Relaxed structures from a DFT study of Ru on Ag's site at the 1/2⟨110⟩ edge dislocation in Ag (Fm-3m)

They can include metastable forms and reference structures, such as a clean host or a free molecule. Learned potentials proposed many of the starting structures, and made any amorphous part.

The defect in the perfect supercell (Ag287Ru), relaxed in PBEsol with the first 48 atoms held:
288
Lattice="22.9323 0 0 11.4661 21.0646 0 0 0 9.93" pbc="T T T"
Ag 5.733 7.022 0
Ag 8.6 7.022 0
Ag 11.466 7.022 0
Ag 14.333 7.022 0
Ag 10.033 2.341 0.828
Ag 18.633 9.362 0.828
Ag 21.499 9.362 0.828
Ag 24.366 9.362 0.828
Ag 21.499 16.384 0.828
Ag 8.6 4.681 1.655
Ag 11.466 4.681 1.655
Ag 20.066 11.703 1.655
Ag 22.932 11.703 1.655
Ag 10.033 0 2.483
Ag 7.166 7.022 2.483
Ag 10.033 7.022 2.483
Ag 12.899 7.022 2.483
Ag 21.499 14.043 2.483
Ag 17.199 9.362 3.31
Ag 20.066 9.362 3.31
Ag 22.932 9.362 3.31
Ag 25.799 9.362 3.31
Ag 10.033 4.681 4.138
Ag 21.499 11.703 4.138
Ag 5.733 7.022 4.965
Ag 8.6 7.022 4.965
Ag 11.466 7.022 4.965
Ag 14.333 7.022 4.965
Ag 10.033 2.341 5.793
Ag 18.633 9.362 5.793
Ag 21.499 9.362 5.793
Ag 24.366 9.362 5.793
Ag 21.499 16.384 5.793
Ag 8.6 4.681 6.62
Ag 11.466 4.681 6.62
Ag 20.066 11.703 6.62
Ag 22.932 11.703 6.62
Ag 10.033 0 7.448
Ag 7.166 7.022 7.448
Ag 10.033 7.022 7.448
Ag 12.899 7.022 7.448
Ag 21.499 14.043 7.448
Ag 17.199 9.362 8.275
Ag 20.066 9.362 8.275
Ag 22.932 9.362 8.275
Ag 25.799 9.362 8.275
Ag 10.033 4.681 9.103
Ag 21.499 11.703 9.103
Ag 5.728 -0.001 0
Ag 8.598 0 0
Ag 11.468 -0.001 0
Ag 17.201 7.019 0
Ag 20.067 7.019 0.002
Ag 22.932 7.019 0.002
Ag 25.797 7.019 0
Ag 17.2 14.044 0.001
Ag 20.066 14.044 0
Ag 22.934 14.044 0
Ag 25.8 14.043 0.001
Ag 31.551 21.036 -0.001
Ag 14.323 21.061 0
Ag 25.805 21.062 0.001
Ag 28.675 21.059 0.002
Ag 1.428 2.33 0.83
Ag 4.298 2.338 0.828
Ag 7.165 2.34 0.828
Ag 12.901 2.339 0.827
Ag 15.768 2.338 0.828
Ag 18.639 2.328 0.83
Ag 21.499 2.33 0.832
Ag 7.166 9.364 0.826
Ag 10.033 9.365 0.826
Ag 12.899 9.364 0.826
Ag 15.767 9.36 0.827
Ag 27.231 9.36 0.828
Ag 10.033 16.413 0.803
Ag 12.903 16.383 0.826
Ag 15.764 16.386 0.826
Ag 18.631 16.385 0.827
Ag 24.369 16.385 0.829
Ag 27.236 16.384 0.827
Ag 30.097 16.381 0.828
Ag 11.45 18.724 1.631
Ag 31.552 18.723 1.631
Ag 2.866 4.679 1.656
Ag 5.732 4.68 1.655
Ag 14.333 4.679 1.656
Ag 17.2 4.678 1.657
Ag 20.067 4.675 1.659
Ag 22.932 4.675 1.659
Ag 8.6 11.708 1.652
Ag 11.466 11.707 1.652
Ag 14.335 11.702 1.653
Ag 17.199 11.704 1.655
Ag 25.799 11.704 1.655
Ag 28.665 11.702 1.653
Ag 14.321 18.723 1.652
Ag 17.194 18.725 1.656
Ag 20.064 18.724 1.655
Ag 22.934 18.724 1.655
Ag 25.805 18.723 1.656
Ag 28.677 18.721 1.653
Ag 4.294 -0.001 2.482
Ag 7.164 0 2.482
Ag 12.902 -0.001 2.482
Ag 21.499 0.001 2.496
Ag 4.3 7.021 2.483
Ag 15.766 7.021 2.484
Ag 18.634 7.019 2.484
Ag 21.5 7.019 2.484
Ag 24.366 7.02 2.484
Ag 12.9 14.045 2.478
Ag 15.765 14.046 2.482
Ag 18.633 14.044 2.483
Ag 24.366 14.044 2.483
Ag 27.233 14.044 2.482
Ag 30.099 14.044 2.48
Ag 10.033 14.054 2.472
Ag 12.891 21.06 2.485
Ag 27.239 21.061 2.483
Ag 30.107 21.058 2.485
Ag 2.864 2.339 3.31
Ag 5.731 2.34 3.311
Ag 8.599 2.341 3.31
Ag 11.467 2.34 3.31
Ag 14.335 2.339 3.311
Ag 17.202 2.337 3.311
Ag 20.066 2.337 3.317
Ag 22.932 2.337 3.317
Ag 5.733 9.363 3.31
Ag 8.599 9.364 3.308
Ag 11.466 9.364 3.309
Ag 14.332 9.364 3.31
Ag 11.464 16.388 3.298
Ag 14.328 16.387 3.31
Ag 17.197 16.385 3.311
Ag 20.065 16.384 3.311
Ag 22.934 16.384 3.311
Ag 25.802 16.384 3.312
Ag 28.67 16.385 3.311
Ag 31.535 16.388 3.299
Ag 4.298 4.68 4.138
Ag 7.166 4.682 4.138
Ag 12.9 4.681 4.137
Ag 15.767 4.679 4.139
Ag 18.633 4.678 4.14
Ag 21.499 4.678 4.143
Ag 24.364 4.679 4.139
Ag 7.168 11.704 4.136
Ag 10.033 11.706 4.133
Ag 12.899 11.706 4.135
Ag 15.765 11.705 4.137
Ag 18.632 11.703 4.138
Ag 24.366 11.702 4.138
Ag 27.234 11.704 4.137
Ag 12.887 18.725 4.139
Ag 15.759 18.725 4.137
Ag 18.63 18.724 4.138
Ag 21.499 18.724 4.138
Ag 24.368 18.724 4.138
Ag 27.239 18.723 4.139
Ag 30.111 18.724 4.138
Ag 32.965 18.724 4.138
Ag 2.862 -0.001 4.965
Ag 5.73 0 4.964
Ag 8.598 0 4.965
Ag 11.467 -0.001 4.965
Ag 14.335 -0.001 4.965
Ag 17.2 7.021 4.965
Ag 20.066 7.02 4.967
Ag 22.933 7.02 4.967
Ag 25.799 7.021 4.965
Ag 8.6 14.047 4.959
Ag 11.466 14.047 4.959
Ag 14.33 14.047 4.965
Ag 17.197 14.046 4.965
Ag 20.065 14.044 4.966
Ag 22.933 14.044 4.965
Ag 25.801 14.044 4.965
Ag 28.668 14.045 4.966
Ag 11.464 21.06 4.977
Ag 28.67 21.061 4.966
Ag 31.534 21.06 4.979
Ag 1.433 2.34 5.796
Ag 4.299 2.34 5.793
Ag 7.166 2.34 5.793
Ag 12.899 2.34 5.793
Ag 15.767 2.338 5.794
Ag 18.632 2.339 5.798
Ag 21.499 2.33 5.805
Ag 7.166 9.364 5.792
Ag 10.033 9.365 5.792
Ag 12.898 9.365 5.791
Ag 15.766 9.363 5.792
Ag 27.232 9.363 5.792
Ag 10.033 16.383 5.781
Ag 12.891 16.39 5.791
Ag 15.759 16.387 5.793
Ag 18.63 16.385 5.794
Ag 24.369 16.384 5.794
Ag 27.238 16.385 5.795
Ag 30.107 16.389 5.792
Ag 2.867 4.682 6.622
Ag 5.733 4.681 6.62
Ag 14.333 4.68 6.62
Ag 17.197 4.682 6.623
Ag 20.066 4.677 6.623
Ag 22.932 4.676 6.624
Ag 8.6 11.708 6.617
Ag 11.465 11.709 6.617
Ag 14.332 11.706 6.619
Ag 17.199 11.705 6.62
Ag 25.8 11.704 6.62
Ag 28.666 11.704 6.62
Ag 11.446 18.726 6.646
Ag 14.321 18.728 6.624
Ag 17.193 18.725 6.62
Ag 20.064 18.724 6.621
Ag 22.934 18.724 6.621
Ag 25.805 18.724 6.62
Ag 28.677 18.725 6.624
Ag 31.548 18.725 6.646
Ag 1.435 0.003 7.448
Ag 4.296 0 7.449
Ag 7.163 -0.001 7.447
Ag 12.901 -0.001 7.449
Ag 15.768 -0.002 7.45
Ag 4.301 7.024 7.447
Ag 15.765 7.024 7.448
Ag 18.633 7.02 7.449
Ag 21.5 7.018 7.449
Ag 24.366 7.02 7.449
Ag 15.764 14.046 7.448
Ag 18.631 14.045 7.449
Ag 24.367 14.044 7.448
Ag 27.234 14.046 7.448
Ag 10.033 14.054 7.444
Ag 12.893 14.056 7.446
Ag 30.104 14.054 7.447
Ag 18.629 0.001 7.45
Ag 32.965 21.035 7.474
Ag 2.865 2.34 8.279
Ag 5.732 2.341 8.275
Ag 8.598 2.34 8.276
Ag 11.466 2.34 8.276
Ag 14.332 2.34 8.275
Ag 17.2 2.339 8.279
Ag 20.068 2.33 8.28
Ag 22.93 2.328 8.281
Ag 5.735 9.365 8.275
Ag 8.6 9.365 8.273
Ag 11.465 9.365 8.274
Ag 14.331 9.365 8.275
Ag 11.447 16.412 8.278
Ag 14.323 16.389 8.274
Ag 17.193 16.387 8.275
Ag 20.064 16.385 8.276
Ag 22.933 16.384 8.276
Ag 25.804 16.385 8.276
Ag 28.675 16.388 8.277
Ag 31.547 16.412 8.278
Ag 4.3 4.682 9.103
Ag 7.167 4.682 9.103
Ag 12.899 4.681 9.103
Ag 15.766 4.68 9.104
Ag 18.635 4.674 9.106
Ag 21.5 4.676 9.107
Ag 24.363 4.675 9.105
Ag 7.169 11.709 9.101
Ag 10.032 11.708 9.099
Ag 12.897 11.71 9.1
Ag 15.766 11.704 9.101
Ag 18.633 11.702 9.103
Ag 24.365 11.702 9.103
Ag 27.232 11.702 9.102
Ag 12.865 18.724 9.103
Ag 15.753 18.725 9.102
Ag 18.628 18.725 9.102
Ag 21.499 18.724 9.103
Ag 24.37 18.724 9.104
Ag 27.245 18.724 9.104
Ag 30.133 18.724 9.104
Ru 32.965 18.724 9.104
Ag 14.333 14.045 9.927
Ag 28.667 14.044 9.927
Ag 8.602 14.056 9.925
Ag 11.464 14.054 9.927
Ag 11.451 21.036 9.928
